DFT results

At the PBEsol level, the (101) facet of Ba5 Ca1 [P4/mmm] (13.7 Å film) shows a DOS near E_F (about ±0.2 eV) of 1.589 states/eV per atom. At the LDA level, the (010) facet of ordered PbSnSe0.5Te1.5 [C2/m] (11.1 Å film) shows an ionisation energy of 4.6 eV. At the r2SCAN level, ruthenium-site palladium (Pd_Ru) in Al1 Ru4 Ta1 Ti2 [P4/mmm] (1 in 16) shows an a of 4.350 Å, a c-axis lattice parameter of 6.145 Å, a ⟨d⟩ from the doped site to its 8 NNs of 2.697 Å and a relative change in mean atomic volume of 0.315 %. At the r2SCAN level, rhodium-site gold (Au_Rh) (site 1 of 3) in Al1 Ge3 Rh4 Y2 [P-4m2] (12.5% Au) shows an a of 4.122 Å, a c-axis lattice parameter of 10.42 Å, a ⟨d⟩ from the doped site to its 4 NNs of 2.592 Å and a relative change in mean atomic volume of 1.256 %. At the HSE06 level, the (100) facet of In1 Pt8 [I4/mmm] (12.6 Å film) shows a calculated band gap of 0.0 eV. According to HSE06, C4 Mo1 Si1 W2 [P3m1] has a DOS near E_F (about ±0.4 eV) of 0.372 states/eV per atom. At the HSE06 level, Co3 Fe5 Pd2 [P4/mmm] shows a DOS near E_F (about ±0.2 eV) of 0.268 states/eV per atom, a near-E_F spin polarization of -26.00 % and a maximum local spin moment of 3.466 μ_B. According to PBEsol, Cu substituting for Co in CoNi3Al4 [C2/m] (1 in 4) has a DOS near E_F (about ±0.4 eV) of 0.478 states/eV per atom, a total spin magnetic moment of the cell of 0.000 μ_B and a maximum local spin moment of 0.000 μ_B.